the gas-phase reaction Zr(NMe2)3(OEt) → ZrH(NMe2)3 + MeCHO was studied in ωB97M(2)//PBE0-D3(BJ) (remark: not checked against measurements; the saddle lies below the separated products), where its activation enthalpy at 298 K (one step) equals 207.4 kJ/mol.
F on N's site in wurtzite GaN (P63mc) (net spin 0 μB at charge +2 and 1 μB at charge +1) was studied in HISS (remark: one charge is never the lowest (negative U); such values missed their lab check), where its relaxation energy (charge +2, from the geometry of charge +1) equals 1.38 eV.
The reaction HfCl4 → HfCl3* + Cl* at a full inhibitor layer of ethanol (bound by EtOH → C2H5O* + ½ H2; 5.7 per nm²), less one molecule per cell, on bare Ru(0001) (1.57 nm² cell, gas at 10 Pa) was studied in transition-state theory on r2SCAN+rVV10 (remark: not checked against measurements; a higher saddle may lie on the way; an unconfirmed saddle; the inhibitors move aside, over an unknown barrier; with estimated vibrations), where its log10 of the net rate per site in s⁻¹, ignoring competing reactions (150 °C) equals 4.2, its log10 of the net rate per site in s⁻¹, ignoring competing reactions (250 °C) equals 4.1 and its log10 of the net rate per site in s⁻¹, ignoring competing reactions (350 °C) equals 4.0.
The etch step (*O)Si(OH)3 + H3PO4(g) → *OH + Si(OH)3(OPO(OH)2)(g) (H3PO4 breaking the last Si-O back bond; once the site has reacted with 1 H2O) on hydroxylated (0001) surface of α-quartz SiO2 with 9.7 geminal Si-OH groups per nm² (simulation box with 1.44 nm² in-plane area) was studied in HSE06-D3(BJ)//r2SCAN+rVV10 with a CCSD(T) cluster correction (remark: r2SCAN+rVV10 missed its lab check on barriers; a barrierless path may exist; a higher saddle may lie on the way), where its activation barrier (from the adsorbed state) equals 1.62 eV, its transition-state energy (relative to the separated reactants) equals 0.47 eV, its reverse barrier (from the adsorbed products) equals 1.34 eV and its overall barrier (largest rise from any state to a later one, desorption included) equals 1.72 eV.
A top Sc atom (originally bonded to 5 F) carrying 3 Cl (the surface has 3 F fewer) on fivefold-coordinated site on ScF3(100) (periodic surface cell, 1.62 nm² in area) was studied in r2SCAN+rVV10 (remark: a state may be metastable), where its Bader charge of the Sc atom equals 2.19 e, its total Bader charge of the ligands equals -2.14 e, its outward displacement of the Sc atom equals 0.07 Å, its length of the Sc atom's shortest bond to the surface equals 1.97 Å and its number of the Sc atom's remaining bonds to the surface equals 3.
Within hybrid DFT (HSE06), Li5Ni3N3 (P-62m) (remark: not checked against measurements; this method has a lower state, which isn't used) is found to have a Fermi surface area summed over both spins of 26.6 Å⁻², a mean Fermi velocity of 7.84 ×10⁵ m/s and a density of states at the Fermi level of 0.236 states/(eV atom).
O interstitial in an amorphous In-Ga mixed oxide (In:Ga = 1:1 by moles of metal) (charge -2, as an oxide ion, with O bonded to Ga at 1.88 Å, Ga at 2.06 Å, In at 2.16 Å, Ga at 2.21 Å) was studied in DFT (r2SCAN) (remark: a learned potential made the glass), where its highest harmonic wavenumber of the defect's atoms, with the host held equals 640 cm-1 and its Bader charge of that O equals -1.35 e.
Within HSE06 on r2SCAN+rVV10 geometries, a free-standing (111) film of 3 cation layers cut from monoclinic (P21/c) HfO2 (with 4 H2O taken up on each face per 49 Å² cell) (remark: not checked against measurements; sensitive to the arrangement of H; the k-mesh can miss a band edge) is found to have an ionisation energy (mean of both faces) of 7.06 eV, an electron affinity (mean of both faces) of 1.02 eV and a theoretical band gap (counting any surface states) of 6.04 eV.
Within rev-vdW-DF2, the band of the antisymmetric Mo-F stretch of F bonded to Mo (mixed with the torsion of NH2 bonded to Si; the lower in wavenumber of 2 such; one mode per cell) at the reacting site after the step N-MoF5* + NH3 → N-MoF4(NH2)* + HF (earlier: MoF6 binds at N-H and loses F as HF; one surface proton had also moved) on β-Si3N4(0001) with 6.0 NH2 and 6.0 NH per nm² (1.5 nm² cell) (remark: the product may have lower forms) is found to have a mean length of the stretching bonds of 1.983 Å.
Within hybrid DFT (HSE06), the Ti_Zr–v_Zr center in monoclinic ZrO2 (ground-state configuration in each charge state) (remark: not checked against measurements) is found to have a change in formation energy at a hydrostatic volume change of -1.5% (charge -4, Fermi level at the valence band top) of 126 meV, a change in formation energy at a hydrostatic volume change of +1.5% (charge -4, Fermi level at the valence band top) of -90 meV, a change in formation energy at -2% biaxial strain in the (001) plane (charge -4, Fermi level at the valence band top) of 456 meV, a change in formation energy at +2% biaxial strain in the (001) plane (charge -4, Fermi level at the valence band top) of -400 meV, a change in formation energy at -1% strain under uniaxial stress along [100] (charge -4, Fermi level at the valence band top) of 177 meV and a change in formation energy at +1% strain under uniaxial stress along [100] (charge -4, Fermi level at the valence band top) of -181 meV.
Within ωB97X-D3(BJ), gaseous AlCl(OH)⁻ (singlet, anion of: chloro(hydroxo)aluminium) is found to have a Hirshfeld charge on the Al atom of -0.15 e, a Hirshfeld charge on the Cl atom of -0.47 e and a Hirshfeld charge on the hydroxo ligand of -0.38 e.
PtF6* on Si-terminated PtSi(011) (setting with b < a < c) was studied in rev-vdW-DF2 (remark: some starts fell apart, so it may be short-lived), where its zero-point energy change on adsorption equals 0.01 eV, its net Bader charge on the adsorbate equals -1.89 e, its work function change on adsorption (one adsorbate per 1.58 nm²) equals 1.29 eV and its highest harmonic wavenumber of the adsorbate equals 605 cm-1.
Within r2SCAN-D4/SMD//B3LYP-D4, the aqueous cleavage of the Zr-N bond of ZrF3-NHZr(OH)3 (a cluster model of the oxidised surface of a nitride of Zr) by OH⁻ (3 further explicit waters, etchant at 1 mol/L, hydrolysis) (remark: this method missed its lab check; the metal has fewer neighbors than in many solids, so may react far more easily than its film; the metal may hold too few waters; ωB97M-V's barriers on metals are below measured ones; forms with a further bridge, which can be much lower, were left out) is found to have a Gibbs energy barrier at 25 °C (largest rise from the reactants or any minimum reached first) of 40.9 kJ/mol and a log10 of the Eyring rate per bond in s⁻¹ (25 °C, 1 mol/L of etchant) of 5.6.
gaseous Fe(allyl)2 (name: bis(allyl)iron) was studied in ωB97M-V//ωB97X-D3(BJ), where its change in the cation's energy on relaxing from the neutral's geometry (the cation is rearranged) equals -0.89 eV.
Pd2Be (I4/mmm) ((111) single crystal, in-plane transport perpendicular to [1-10], fully diffuse surface scattering (p = 0)) was studied in r2SCAN + a Boltzmann size-effect model (remark: not checked against measurements; its bulk resistivity comes from a calculation that missed its lab check), where its thin-film resistivity at 295 K (5 nm thick) equals 13.3 μΩ cm, its thin-film resistivity at 295 K (10 nm thick) equals 9.43 μΩ cm and its thin-film resistivity at 295 K (20 nm thick) equals 7.17 μΩ cm.
The etch step (*Si)2(*SiI)SiI + I(g) → (*Si)2SiI2 + *SiI• (I• breaking the Si-Si dimer bond) on Si(100)-(2×1), with one I on each dimer atom (1.18 nm² cell) was studied in rev-vdW-DF2//r2SCAN+rVV10 (remark: not checked against measurements; includes the strain of a crowded layer; without the halogen atom's spin-orbit coupling), where its adsorption energy before reaction (negative if bound) equals -0.62 eV.